Simulation summary

Ti5Fe6Al [Immm] by DFT-r2SCAN → B0 207 GPa